First-principles data

[HSE06] Nb3Sb2Te5 (I-43m, #217): electronic permittivity = 20.2, refractive index = 4.49, birefringence = 0.000, reflectance below the gap = 0.404, electronic polarisability = 49.9 Å³ per formula unit